Computed values

Si in place of one Rh atom 0.5 Å below the Si-terminated MnP-type RhSi(011) surface, lattice parameters b < a < c, Si moves off the lattice site on relaxation by RPBE on rescaled rev-vdW-DF2 geometries (remark: the same calculation in rev-vdW-DF2 missed its lab check on pure metals; reference state: a whole plane shifted sideways, so it may depend on the slab's size) → segregation energy (from the like site 3.3 Å deep, negative if this site is favored) -0.44 eV